Computed values

ScInN2 (R-3m, no. 166) ((0001) biaxial strain, ε = -0.8%) was studied in DFT-PBEsol (remark: doubtful), where its birefringence (n_e − n_o) equals -0.058.
Within DFT-PBEsol, calcite-type ScBO3 (remark: doubtful) is found to have a birefringence (n_e − n_o) of -0.095.